First-principles data

* Ta₂TiVC₄(0 1 0) surface (space group C2/m), 7.7 Å slab: DFT (PBEsol) density of states within about 0.2 eV of the Fermi level 0.427 states/eV per atom
* ZrNbN2 (space group P-6m2), (11-20) surface, 7.6 Å film: DFT (PBEsol) density of states within about 0.2 eV of the Fermi level 0.641 states/eV per atom
* Ni2GeSi, (100) film, about 9 Å thick: DFT (r2SCAN) density of states within about 0.2 eV of the Fermi level 0.321 states/eV per atom
* TaNbC2 (space group P-6m2), (11-20) surface, 3.7 Å film: DFT (PBEsol) density of states within about 0.2 eV of the Fermi level 0.326 states/eV per atom
* Pb₃C₂Ge(112̄0) surface (space group P3m1), 3.9 Å slab: DFT (PBEsol) (remark: doubtful) density of states within about 0.2 eV of the Fermi level 0.272 states/eV per atom
* EuCd₂As₂(0001) surface (space group P3̄m1), 14.2 Å slab: DFT (r2SCAN) (remark: doubtful) density of states within about 0.2 eV of the Fermi level 0.108 states/eV per atom, spin polarisation near the Fermi level 81.85 %
* NbW(0 0 1) surface (space group P2₁/m), 21.2 Å slab: DFT (PBE) density of states within about 0.2 eV of the Fermi level 0.769 states/eV per atom
* Fe(0 0 1) surface (space group Fm3̄m), 18.7 Å slab: DFT (PBE) (remark: doubtful) density of states within about 0.2 eV of the Fermi level 1.830 states/eV per atom
* B33 ZrNi(0 1 0) surface (space group Cmcm), 19.7 Å slab: DFT (r2SCAN) density of states within about 0.2 eV of the Fermi level 0.704 states/eV per atom
* ThAl2 (space group P6/mmm), (11-20) surface, 11.0 Å film: r²SCAN+rVV10 density of states within about 0.2 eV of the Fermi level 0.571 states/eV per atom
* theta-TaN (space group P-6m2), (11-20) surface, 4.4 Å film: WC density of states within about 0.2 eV of the Fermi level 1.055 states/eV per atom
* HfSnSe4 (space group C2/m), sheet, 1 layer: PBE+D3(BJ) density of states within about 0.2 eV of the Fermi level 0.193 states/eV per atom
* ZrCuSn₂(1 0 0) surface (space group P4/nmm), 6.2 Å slab: vdW-DF-C09 density of states within about 0.2 eV of the Fermi level 0.821 states/eV per atom
* rutile VO₂(0 0 1) surface, 4.3 Å slab: rev-vdW-DF2 density of states within about 0.2 eV of the Fermi level 0.380 states/eV per atom, spin polarisation near the Fermi level 99.02 %, largest spin moment on one atom 0.810 μB
* PtGa, (110) film, about 10 Å thick, with Al for the outermost Ga: DFT (PBEsol) density of states within about 0.2 eV of the Fermi level 0.381 states/eV per atom
* L10 NiPd(1 1 0) surface, 9.4 Å slab: DFT (PBE) density of states within about 0.2 eV of the Fermi level 1.618 states/eV per atom, spin polarisation near the Fermi level -71.50 %, largest spin moment on one atom 0.867 μB
* WMo4 (space group C2/m), (100) surface, 12.9 Å film: BLYP density of states within about 0.2 eV of the Fermi level 0.741 states/eV per atom
* RuVO₄(1 0 0) surface (space group Cmmm), 9.8 Å slab: DFT (PBE) density of states within about 0.2 eV of the Fermi level 0.537 states/eV per atom
* CoNiCu (space group P3m1), (11-20) surface, 6.2 Å film: RPBE density of states within about 0.2 eV of the Fermi level 1.083 states/eV per atom, spin polarisation near the Fermi level -70.17 %, largest spin moment on one atom 1.890 μB
* CuSbS₂(1 0 0) surface (space group Pmn2₁), 7.7 Å slab: DFT (PBE) (remark: doubtful) density of states within about 0.2 eV of the Fermi level 0.184 states/eV per atom
* Pd₂Au₃(1 0 0) surface (space group C2/m), 8.1 Å slab: DFT (PBEsol) (remark: doubtful) density of states within about 0.2 eV of the Fermi level 0.579 states/eV per atom
* TiNbO₄(1 0 0) surface (space group I4̄m2), 7.8 Å slab: DFT (PBE) (remark: doubtful) density of states within about 0.2 eV of the Fermi level 0.278 states/eV per atom
* CoGe, film, in (100) orientation,, about 11 Å thick, with nickel in place of the outermost cobalt: DFT (PBEsol) density of states within about 0.2 eV of the Fermi level 0.601 states/eV per atom
* L11 PtAg(112̄0) surface (space group R3̄m), 8.3 Å slab: DFT (PBEsol) (remark: doubtful) density of states within about 0.2 eV of the Fermi level 0.689 states/eV per atom